[DD-RSH-CAM] Si2CN4 (space group Aea2, #41), arsenic on the nitrogen site, Wyckoff 8b site, 1-fold coordinated by C, mean neighbour distance 1.21 Å (remark: this charge state isn't settled): distance between As and its nearest neighbor C in the +2 charge state = 1.91 angstrom, Δr(As) from the lattice site, q = +2 = 1.40 angstrom, distance between As and its nearest neighbor C in the +1 charge state = 1.82 angstrom, Δr(As) from the lattice site, q = +1 = 1.11 angstrom, distance between As and its nearest neighbor C in the 0 charge state = 1.78 angstrom, Δr(As) from the lattice site, q = 0 = 1.01 angstrom